First-principles data

When MnGa4O8 (C2/m) is calculated with r²SCAN (remark: not an altermagnet), the spin polarisation of the current along its most favourable direction is 0.00 %, the maximal altermagnetic spin-splitting energy is 0.00 eV and the average AM spin splitting is 0.000 eV.

We ran r²SCAN on LiScSe2 (R-3m) and found that its E_f is -1.83 eV per atom.